Simulation summary

Calculations on the (110) surface of Zr2Pt2GaBi (I-42d) (4.5 Å film) with HSE06 yield a calculated bandgap of 0.0 eV.
With HSE06, we obtain for GaAlAg2SSe3 (P1) a calculated bandgap of 2.1 eV.
With HISS, we obtain for the (10-10) surface of Co3Ti2Ge (P6_3/mmc) (8.3-Å-thick slab) a calculated bandgap of 0.0 eV.
Calculations on the (110) surface of Pt4Mo5 (I4/mmm) (11.8-Å-thick slab) with HISS yield a calculated bandgap of 0.0 eV.
Calculations on Ga2Ni12WTa (I4/mmm) with r2SCAN yield a calculated bandgap of 0.0 eV.
Calculations on a (001) film of MnAsSe (about 8 Å thick (on the ordered crystal's own axes)) with PBEsol yield a calculated bandgap of 0.0 eV.
Calculations on Mo2SSe2Te (Cm) with PBEsol yield a calculated bandgap of 0.9 eV.
Calculations on the (110) surface of MgHN (Ama2) (5.3-Å-thick slab) with HSE06 yield a calculated bandgap of 2.9 eV.